crystal; space group; system; method; near-Fermi-level density of states (DOS, window half-width ≈ 0.4 eV) [states/eV per atom]
Sr3Al2Si2; C2/m; Ge dopant on an Al site, 1 in 10; HSE06; 0.259
TiIrCuAl6; P4mm; neutral Ti-on-Ir antisite, 36-atom cell; PBEsol; 0.485
Sr2PtNSb; P4/mmm; -; r2SCAN+SOC; 0.280
Mg3Y4Sn; R-3m; Ag dopant on a Mg site (next to 3 Mg, 3 Sn and 8 Y), 1 in 12; r2SCAN; 0.721
Ta7Nb7V7C12P2; P1; middle pair; HSE06; 0.389
Ni2CuAl5; P2; -; PBEsol; 0.311
La6In2Au10Ag3Ga9; C2; middle pair; r2SCAN; 0.494
Hf3Si2; P4/mbm; Nb substituting for Hf (6-fold site), 2.78% Nb; HSE06; 0.491